crystal, symmetry, system, theory, remark, surface energy per unit area [J/m²], experiment
Cs2NbCl4I2, "I4/mmm, #139", "(100) slab, d_slab = 3.9 Å", PET-OMat-S (machine-learned potential), -, 0.07, -
zirconium telluride (Zr5Te4), "I4/m, #87", "(101) slab, d_slab = 14.3 Å", HSE06, doubtful: it includes the strain energy of another functional's geometry, 1.24, -
Hg2SiTe4, "I-42m, #121", "(101) slab, d_slab = 16.7 Å", r2SCAN, -, 0.15, -
yttrium aluminum selenide (Y3AlSe2), "Immm, #71", "(001) slab, d_slab = 6.3 Å", BLYP, doubtful: it includes the strain energy of another functional's geometry, 0.75, -
Co, "P6/mmm, #191", "(11-20) slab, d_slab = 9.7 Å", MEAM (force field), -, 2.09, "Co (Fm-3m): mean surface energy = 2.282 J/m² (high temperature, near melting point)"
V4MoPt5 intermetallic, "P4/mmm, #123", "(110) slab, d_slab = 3.8 Å", MACE-MPA-0 (machine-learned potential), -, 2.34, -
K3Na3Bi2 intermetallic, "P3m1, #156", "(11-20) slab, d_slab = 8.4 Å", PBEsol, -, 0.30, -
indium gallium phosphide (InGaP2), "R-3m, #166", "(11-20) slab, d_slab = 9.9 Å", LDA, doubtful: it includes the strain energy of another functional's geometry, 0.82, -